Simulation summary

V3Cu2 (space group I4/mmm), Ni substituting for Cu, 1 in 10 by r2SCAN+rVV10 -> energy of substitution -0.42 eV
TaZr₂HfS₈ (space group C2/m), Bi-on-S substitution (Bi(S)) (site 3 of 4), substitution level 1/16 by rVV10 -> energy of substitution 3.17 eV
orthorhombic MgGeN2 (space group Pna21), Bi substituting for Ge, 1 in 8 by DFT-PBEsol -> energy of substitution 4.10 eV
MgHg2S3 (space group Imm2), Ga substituting for Hg, 1 in 10 by SevenNet-l3i5 (machine-learned potential) -> energy of substitution -0.96 eV
Fe₃TiC (space group Pm-3m), W-on-Ti substitution (W(Ti)), substitution level 1/8 by r2SCAN+rVV10 -> energy of substitution 1.75 eV
In2Ga4P5As (space group P3m1), Si substituting for Ga (site 2 of 4), 1 in 16 by DFT (LDA) (remark: doubtful: it includes the strain energy of another functional's geometry) -> energy of substitution 1.19 eV
Be₂Ge₂PAs₃ (space group C2), B-on-Ge substitution (B(Ge)), substitution level 1/8 by DFT-r2SCAN (remark: doubtful) -> energy of substitution 1.04 eV
PtCoIr (space group I4mm), Au-on-Ir substitution (Au(Ir)), substitution level 1/18 by r2SCAN+rVV10 (remark: doubtful: it includes the strain energy of another functional's geometry) -> energy of substitution 0.35 eV
1T-PtSe₂ (space group P-3m1), Te-on-Pt substitution (Te(Pt)), substitution level 1/9 by r2SCAN+rVV10 (remark: doubtful: it includes the strain energy of another functional's geometry) -> energy of substitution 1.81 eV
AuMg₃ (space group P6₃cm), Cu-on-Au substitution (Cu(Au)), substitution level 1/6 by TM (remark: doubtful: it includes the strain energy of another functional's geometry) -> energy of substitution 1.31 eV
NiPtFe₃Mn₃ (space group P4mm), vanadium-on-Mn substitution (next to 4 Fe, 4 Mn and 4 Ni), substitution level 1/12 by DFT-r2SCAN (remark: doubtful: the cells may be in different spin or electronic states, so their differences needn't come from the stated change) -> energy of substitution -2.19 eV
BaSn2F5I (space group Pmma), Cl substituting for F (site 3 of 3), 1 in 20 by DFT-HSE06 (remark: doubtful: it includes the strain energy of another functional's geometry) -> energy of substitution 2.39 eV
CrMoNb₆ (space group I4/mmm), Sb-on-Cr substitution (Sb(Cr)), substitution level 1/4 by r2SCAN+rVV10 -> energy of substitution -0.81 eV
Cu₂AgNi (space group P4/mmm), Al-on-Ni substitution (Al(Ni)), substitution level 1/8 by PET-OMat-S (machine-learned potential) -> energy of substitution -1.19 eV
α-AuTi, Bi-on-Au substitution (Bi(Au)), substitution level 1/16 by PET-OMAD-S (machine-learned potential) -> energy of substitution 1.47 eV
W₃V₂Ta (space group P4/mmm), Nb-on-W substitution (Nb(W)) (next to 8 V and 6 W), substitution level 1/12 by r2SCAN+D3(BJ)-ATM -> energy of substitution 0.28 eV